At the scalar-relativistic r²SCAN level, an isolated neutral Ta–Hg atom pair (lowest-energy electronic solution found, interaction potential in units of the bare nucleus–nucleus Coulomb energy) (remark: not checked against measurements; lacks spin-orbit coupling, which matters here) shows a φ(r = 1.2 Å) of 0.00184, a φ(r = 1.3 Å) of 0.00130, a φ(r = 1.4 Å) of 0.000921, a φ(r = 1.5 Å) of 0.000654, a φ(r = 1.6 Å) of 0.000463 and a φ(r = 1.8 Å) of 0.000226.